compound	symmetry	method	result
Sc4Pd2AgZn	R-3m	DFT (r2SCAN)	nearest neighbours (Sc–Pd) 2.82 Å; nearest neighbours (Sc–Zn) 2.86 Å; nearest neighbours (Sc–Ag) 2.90 Å
CrB2O4	C2/c	r²SCAN+U	nearest neighbours (B–O) 1.43 Å; nearest neighbours (Cr–O) 2.03 Å
Nd4BI3Cl2	C2/m	r²SCAN+rVV10	nearest neighbours (Nd–B) 2.62 Å; nearest neighbours (Nd–Cl) 2.84 Å; nearest neighbours (Nd–I) 3.22 Å
La12Co6Si	Im-3	DFT (r2SCAN)	nearest neighbours (Co–Co) 2.27 Å; nearest neighbours (La–Co) 2.80 Å; nearest neighbours (La–Si) 3.65 Å
Pd6PtBi2	C2/m	DFT (r2SCAN)	nearest neighbours (Pd–Pd) 2.74 Å; nearest neighbours (Pd–Bi) 2.78 Å; nearest neighbours (Pd–Pt) 2.85 Å
ScRh2Si	I4/mmm	DFT (r2SCAN)	nearest neighbours (Rh–Si) 2.66 Å; nearest neighbours (Sc–Rh) 2.66 Å
Ca2YAu2	P4/mbm	DFT (r2SCAN)	nearest neighbours (Au–Au) 2.95 Å; nearest neighbours (Y–Au) 3.02 Å; nearest neighbours (Ca–Au) 3.12 Å
LaIrGa6	P4/mmm	DFT (r2SCAN)	nearest neighbours (Ga–Ga) 2.42 Å; nearest neighbours (Ir–Ga) 2.55 Å; nearest neighbours (La–Ga) 3.29 Å
Ag7Zn5Sn	Imm2	DFT (r2SCAN)	nearest neighbours (Zn–Zn) 2.59 Å; nearest neighbours (Ag–Zn) 2.65 Å; nearest neighbours (Ag–Ag) 2.77 Å; nearest neighbours (Ag–Sn) 3.14 Å
BaRh	Pnma	DFT (r2SCAN)	nearest neighbours (Rh–Rh) 2.44 Å; nearest neighbours (Ba–Rh) 3.12 Å
Rb2CoPd2S4	Fmmm	r²SCAN+rVV10	nearest neighbours (Co–S) 2.22 Å; nearest neighbours (Pd–S) 2.35 Å; nearest neighbours (Rb–S) 3.47 Å
Zr2Bi	C2/m	DFT (r2SCAN)	nearest neighbours (Zr–Bi) 3.03 Å